Simulation summary

crystal  symmetry  case  theory  calculated band-gap energy (incl. SOC) [eV]
Ba3VNbO8  R-3m  random alloy  HSE06  5.52